First-principles data

HISS run on B on Si's site near the interface of SiO2 on Si0.75Ge0.25(001) strained to Si, 3.5 Å into the Si0.75Ge0.25 from interface 1 (remark: one site in one model; shallow levels aren't counted) finished: stable charge across the gap of Si0.75Ge0.25 = -1 e